Within DFT (PBE), the (010) surface of Cd5Se2Te3 [Cm] (9.1 Å film) is found to have a nearest-neighbor distance averaged over all atoms of 2.699 Å, a vertical distance between the film's topmost and bottommost nuclei of 7.525 Å and a minimum atomic pair distance r_min of 2.626 Å. the beta-tin nitride(0001) surface (t_film = 3.5 Å) was studied in DFT (PBE), where its nearest-neighbor distance averaged over all atoms equals 2.031 Å, its vertical distance between the film's topmost and bottommost nuclei equals 3.030 Å and its minimum atomic pair distance r_min equals 2.017 Å. A sheet of InAlSe2Te [Cm] (2 layers) was studied in PBE+D3(BJ), where its nearest-neighbor distance averaged over all atoms equals 2.621 Å, its out-of-plane distance between the outermost atoms equals 16.23 Å and its average layer spacing d_avg equals 9.640 Å. the cubic zinc sulphide(110) surface (t_film = 5.7 Å) was studied in DFT (PBEsol), where its nearest-neighbor distance averaged over all atoms equals 2.267 Å, its vertical distance between the film's topmost and bottommost nuclei equals 4.046 Å and its minimum atomic pair distance r_min equals 2.244 Å. the InAlAsSb(11-20) surface [R3m, No. 160] (t_film = 4.3 Å) was studied in DFT (PBEsol), where its nearest-neighbor distance averaged over all atoms equals 2.531 Å, its vertical distance between the film's topmost and bottommost nuclei equals 3.164 Å and its minimum atomic pair distance r_min equals 2.409 Å. Within DFT (PBEsol), the Ta3GeSi5(001) surface [C2, No. 5] (t_film = 6.6 Å) is found to have a nearest-neighbor distance averaged over all atoms of 2.608 Å, a vertical distance between the film's topmost and bottommost nuclei of 4.646 Å and a minimum atomic pair distance r_min of 2.549 Å. the pyrite-type palladium diantimonide(001) surface (t_film = 13.1 Å) was studied in DFT (PBE), where its nearest-neighbor distance averaged over all atoms equals 2.656 Å, its vertical distance between the film's topmost and bottommost nuclei equals 11.03 Å and its minimum atomic pair distance r_min equals 2.632 Å. Within DFT-LDA, the YAgSe2(11-20) surface [P3m1, No. 156] (t_film = 4.1 Å) is found to have a nearest-neighbor distance averaged over all atoms of 2.577 Å, a vertical distance between the film's topmost and bottommost nuclei of 2.671 Å and a minimum atomic pair distance r_min of 2.528 Å. the RuFe2Ni(110) surface [P4/mmm, No. 123] (t_film = 6.3 Å) was studied in DFT (PBEsol), where its nearest-neighbor distance averaged over all atoms equals 2.430 Å, its vertical distance between the film's topmost and bottommost nuclei equals 4.327 Å and its minimum atomic pair distance r_min equals 2.376 Å. Within DFT (PBEsol), the α-nickel(II) sulfide(10-10) surface [P63/mmc, No. 194] (t_film = 5.9 Å) is found to have a nearest-neighbor distance averaged over all atoms of 2.272 Å, a vertical distance between the film's topmost and bottommost nuclei of 4.682 Å and a minimum atomic pair distance r_min of 2.252 Å. Within DFT (r2SCAN), the chalcopyrite cadmium germanium arsenide(110) surface (t_film = 6.3 Å) is found to have a nearest-neighbor distance averaged over all atoms of 2.454 Å, a vertical distance between the film's topmost and bottommost nuclei of 5.060 Å and a minimum atomic pair distance r_min of 2.325 Å. Within DFT (PBEsol), the delta-hafnium nitride(001) surface (t_film = 9.0 Å) is found to have a nearest-neighbor distance averaged over all atoms of 2.177 Å, a vertical distance between the film's topmost and bottommost nuclei of 6.827 Å and a minimum atomic pair distance r_min of 2.102 Å. Within DFT (PBEsol), the MoPt2-type VNi2(001) surface (t_film = 15.0 Å) is found to have a nearest-neighbor distance averaged over all atoms of 2.478 Å, a vertical distance between the film's topmost and bottommost nuclei of 13.68 Å and a minimum atomic pair distance r_min of 2.473 Å. A sheet of AlVSe4 [P2/m] (1 layer) was studied in PBE+D3(BJ), where its nearest-neighbor distance averaged over all atoms equals 2.492 Å, its out-of-plane distance between the outermost atoms equals 3.085 Å, its a equals 3.351 Å and its length of lattice vector b equals 6.120 Å. A two-dimensional crystal of BaSnF4 (barium tetrafluorostannate) [P4/nmm, No. 129] (1L) was studied in PBE+D3(BJ), where its nearest-neighbor distance averaged over all atoms equals 2.344 Å, its out-of-plane distance between the outermost atoms equals 8.332 Å and its a equals 4.392 Å. The (001) face of Na3AsS4 (sodium thioarsenate) [P-421c, No. 114] (t_film = 10.8 Å) was studied in DFT (PBE), where its nearest-neighbor distance averaged over all atoms equals 2.457 Å, its vertical distance between the film's topmost and bottommost nuclei equals 9.881 Å and its minimum atomic pair distance r_min equals 2.193 Å. Within DFT (PBEsol), the (100) surface of NaMgF3 [Pnma] (5.5 Å film) is found to have a nearest-neighbor distance averaged over all atoms of 1.989 Å, a vertical distance between the film's topmost and bottommost nuclei of 4.697 Å and a minimum atomic pair distance r_min of 1.887 Å. the Ni2GeSi(010) surface [Pmc21, No. 26] (t_film = 11.3 Å) was studied in DFT (PBEsol), where its nearest-neighbor distance averaged over all atoms equals 2.282 Å, its vertical distance between the film's topmost and bottommost nuclei equals 9.870 Å and its minimum atomic pair distance r_min equals 2.214 Å. Within DFT (PBEsol), the chalcopyrite copper indium sulfide(110) surface (t_film = 5.8 Å) is found to have a nearest-neighbor distance averaged over all atoms of 2.273 Å, a vertical distance between the film's topmost and bottommost nuclei of 4.215 Å and a minimum atomic pair distance r_min of 2.195 Å. The (001) surface of GeSiN2O [P21] (4.8 Å film) was studied in DFT (PBEsol), where its nearest-neighbor distance averaged over all atoms equals 1.704 Å, its vertical distance between the film's topmost and bottommost nuclei equals 2.913 Å and its minimum atomic pair distance r_min equals 1.681 Å. Within DFT (PBEsol), the YScInN3(11-20) surface [P3m1, No. 156] (t_film = 5.0 Å) is found to have a nearest-neighbor distance averaged over all atoms of 2.134 Å, a vertical distance between the film's topmost and bottommost nuclei of 3.413 Å and a minimum atomic pair distance r_min of 2.024 Å. the Ga2AlP2As(010) surface [Cm, No. 8] (t_film = 5.9 Å) was studied in DFT (PBEsol), where its nearest-neighbor distance averaged over all atoms equals 2.357 Å, its vertical distance between the film's topmost and bottommost nuclei equals 4.478 Å and its minimum atomic pair distance r_min equals 2.322 Å. The (001) face of EuTe (europium telluride) [Fm-3m, No. 225] (t_film = 15.9 Å) was studied in DFT (PBEsol), where its nearest-neighbor distance averaged over all atoms equals 3.155 Å, its vertical distance between the film's topmost and bottommost nuclei equals 12.95 Å and its minimum atomic pair distance r_min equals 3.108 Å. the ThPd(001) surface [Pnma, No. 62] (t_film = 11.6 Å) was studied in DFT (r2SCAN), where its nearest-neighbor distance averaged over all atoms equals 2.904 Å, its vertical distance between the film's topmost and bottommost nuclei equals 10.29 Å and its minimum atomic pair distance r_min equals 2.846 Å.